Simulation summary

With r2SCAN+rVV10, we obtain for C₁₂H₁₈Cl₂N₂O₂ [P1̄] a field gradient Vzz (O) of -14.0 ×10²¹ V/m², a field gradient's asymmetry (O) of 0.83, a quadrupole coupling size (O) of 8.64 MHz, a highest NQR line (O) of 2.35 MHz, a field gradient Vzz (N) of -2.16 ×10²¹ V/m² and a field gradient's asymmetry (N) of 0.21. With DFT-r2SCAN, we obtain for TaCoNiRh [Pmmm] a volume of 12.8 Å³/atom. Calculations on Cd₂PaVO₆ [R3] with DFT-r2SCAN yield a magnetisation of 0.18 T. Calculations on BaMnPF [P4/nmm] with DFT-r2SCAN yield a Curie Weiss temperature of -2620 K. Calculations on SrZnSb2 [P4/nmm] with r2SCAN+rVV10 yield a reflectance (450 nm) of 46 %, a reflectance (550 nm) of 30 %, a reflectance (633 nm) of 27 % and a reflectance (650 nm) of 28 %. With r2SCAN+rVV10, we obtain for BaLaAg₂Sb₂ [P3̄m1] an elastic constant (C11) of 115 GPa, an elastic constant (C12) of 41.9 GPa, an elastic constant (C13) of 39.4 GPa, an elastic constant (C33) of 61.8 GPa, an elastic constant (C44) of 31.7 GPa and an elastic constant (C14) of 7.1 GPa. With DFT-r2SCAN, we obtain for Sn-119 Mossbauer data on ZnGa₄Sn [C2/m] an isomer shift against CaSnO3 or SnO2 (Sn) of 2.80 mm/s, a quadrupole splitting (Sn) of -0.26 mm/s, a field gradient Vzz (Sn) of 3.12 ×10²¹ V/m² and a field gradient's asymmetry (Sn) of 0.30. Calculations on La₃RhZn [C2/m] with DFT-r2SCAN yield a mean Bader charge (La) of 0.95 e, a mean Bader charge (Rh) of -1.62 e and a mean Bader charge (Zn) of -1.24 e. With DFT-r2SCAN, we obtain for CaLaGa3 [Cmcm] a resistivity times mean free path along worst axis of 76.1 ×10⁻¹⁶ Ω m². With DFT-r2SCAN, we obtain for Ca₂Rh₁₂Ge₇ [P6̄] a mean Bader charge (Ca) of 1.42 e, a mean Bader charge (Rh) of -0.41 e and a mean Bader charge (Ge) of 0.30 e. Calculations on CaCrO(AsO₄) [C2/c] with r2SCAN+U shifted to the HSE06 gap yield a refractive index at 589 nm (nearly perpendicular to the bc plane) of 1.86, a refractive index at 589 nm (along b) of 1.92 and a refractive index at 589 nm (at 7° from c) of 2.02. With r2SCAN+rVV10, we obtain for Tl₂SrCaCl₆ [R3] a hole mass (in the ab plane) of 5.9 m_e and a hole mass (along c) of 3.2 m_e.